DFT results

Cs2SiAsP (Ima2) was studied in mTASK, where its hole mass (harmonic mean over directions) equals 0.981 m_e.

Within DFT-HSE06, RuCuAl3 (I4mm) is found to have a computed band gap of 0.00 eV.